First-principles data

[VASP (PBE)] Ge in the Si(001) surface at a strain of +3.5% and Cl chemical potential Δμ = −0.6 eV: E_surf = 0.923 J/m², average surface stress τ_avg = 0.132 N/m, margin to a phase boundary = 0.27 eV, segregation energy E_seg = -0.0518 eV